Compound, Symmetry, Case, Functional, Specific surface energy [J/m2]
monoclinic YWSbO6(001) slab, P2/c, -, DFT (r2SCAN), 0.54
monoclinic MgBAsO5(001) slab, P2_1/c, -, DFT (r2SCAN), 0.89
LuIr2Ge2, P4/nmm, (112) surface, DFT (r2SCAN), 1.31
monoclinic Sn6Sb4OTe(10-1) slab, Cm, -, DFT (r2SCAN), 0.30